Simulation summary

At the DFT (r2SCAN) level, LaAu₉Zn₃ (C2/m, No. 12) shows an ε_2^inter(0.5 eV) of 113, an ε_2^inter(0.75 eV) of 74, an ε_2^inter(1 eV) of 47, an ε_2^inter(1.25 eV) of 34, an ε_2^inter(1.5 eV) of 26 and an ε_2^inter(2 eV) of 14.
According to DFT (r2SCAN), Ca₂Ir₃Si₅ (C2/c, No. 15) has an ε_2^inter(3 eV) of 10 and an ε_2^inter(5 eV) of 11.
At the DFT (r2SCAN) level, ZrNiGa₅ (P4/mmm, No. 123) shows an ε_2^inter(0.5 eV) of 57, an ε_2^inter(0.75 eV) of 36, an ε_2^inter(1 eV) of 36, an ε_2^inter(1.25 eV) of 24, an ε_2^inter(1.5 eV) of 23 and an ε_2^inter(2 eV) of 24.
According to DFT (r2SCAN), Hf₂Nb₂Zn (I4/mmm, No. 139) has an ε_2^inter(3 eV) of 18 and an ε_2^inter(5 eV) of 11.
According to DFT (r2SCAN), Mg₈Ni₂In₃ (Cmmm, No. 65) has an ε_2^inter(3 eV) of 10 and an ε_2^inter(5 eV) of 2.4.
At the DFT (r2SCAN) level, BaPt2Sn (Pnma) shows an ε_2^inter(0.5 eV) of 48, an ε_2^inter(0.75 eV) of 42, an ε_2^inter(1 eV) of 25, an ε_2^inter(1.25 eV) of 20, an ε_2^inter(1.5 eV) of 18 and an ε_2^inter(2 eV) of 17.
At the DFT (r2SCAN) level, LaPdAgSn₂ (I4̄m2, No. 119) shows an ε_2^inter(3 eV) of 9.7 and an ε_2^inter(5 eV) of 9.0.
At the DFT (r2SCAN) level, SrAg₂ZnGa (Imm2, No. 44) shows an ε_2^inter(0.5 eV) of 42, an ε_2^inter(0.75 eV) of 44, an ε_2^inter(1 eV) of 38, an ε_2^inter(1.25 eV) of 27, an ε_2^inter(1.5 eV) of 31 and an ε_2^inter(2 eV) of 15.